DFT results

hcp silver (P6₃/mmc, no. 194) / GFN1-xTB (tight binding) / lowest zone-centre optic mode frequency (negative when imaginary) 65.80 1/cm
InScO3 (P3m1) / PBEsol / E_form -2.5 eV per atom
orthorhombic TaNbO₅ (tantalum niobium oxide) (Pmm2, no. 25) / PET-OMAD-S (machine-learned potential) / V/N 14 Å³ per atom
ScTaO4 (Cmc21), +3% biaxial strain in the (001) plane, other dimensions held / PBEsol / mean nearest-neighbour distance 1.971 Å / minimum first-shell distance around Sc 2.046 Å / distance from scandium to the furthest atom in its first coordination sphere 2.660 Å
tetragonal ordered Cd₀.₅Hg₀.₅Se (P4̄m2, no. 115), -0.5% biaxial strain in the (001) plane / SevenNet-l3i5+D3(BJ) (machine-learned potential) / energy relative to the unstrained structure 0.148 meV per atom / mean in-plane normal stress in the tension-positive convention -0.162 GPa
tetragonal ordered Sn₀.₂₅Si₀.₂₅Ge₀.₅ (I4̄2d, no. 122) / BLYP (remark: without LO-TO splitting) / ω_max(Γ) 336 1/cm
orthorhombic ordered Sn₀.₅Ge₀.₂₅Si₀.₂₅O₂ (Cmm2, no. 35) / PBEsol / hole effective mass (harmonic mean over directions) 1.472 m0
monoclinic Ni₂PtPd intermetallic (C2/m, no. 12) / EAM (force field) / V/N 13 Å³ per atom
monoclinic Ga₄InAlP₄As₂ (Cm, no. 8), +1% biaxial strain in the (100) plane / HSE06 / theoretical electronic band gap 1.9 eV
15R-silicon carbide, +2.25% shear strain between [0001] and [11-20] / Tersoff (force field) / energy relative to the unstrained structure 2.611 meV per atom / τ 3.588 GPa
tetragonal ordered Na₀.₄Li₀.₆F (I4/mmm, no. 139), -1.5% biaxial strain in the (001) plane / PET-MAD-S 1.6 (machine-learned potential) / energy relative to the unstrained structure 1.966 meV per atom / mean in-plane normal stress in the tension-positive convention -2.182 GPa
hexagonal Cu₆ZnGe (copper zinc germanide) (P6̄m2, no. 187) / LDA (VWN) / density of states within about 0.2 eV of the Fermi energy 0.307 states/eV per atom
K4Cd2CS2 (P4/mmm), at 2 GPa / PBE / unit-cell edge length a 4.866 Å / unit-cell edge length c 9.742 Å / volumetric mass density 3.293 g cm⁻³ / mean nearest-neighbour distance 2.839 Å / minimum first-shell distance around S 3.039 Å / distance from sulfur to the furthest atom in its first coordination sphere 3.049 Å
orthorhombic PbCsI₂Br (Pmmm, no. 47), started as Pmmm / SCAN (remark: doubtful: it includes the strain energy of another functional's geometry) / E_form -1.3 eV per atom
MgHg5S3Se3 (Pm) / PBEsol / mean distance d_avg of the 4 nearest atoms from the Hg site 2.601 Å
trigonal ordered Hg₀.₅Zn₀.₅Se₀.₅Te₀.₅ (P3m1, no. 156) / PBEsol (remark: without LO-TO splitting) / ω_max(Γ) 204 1/cm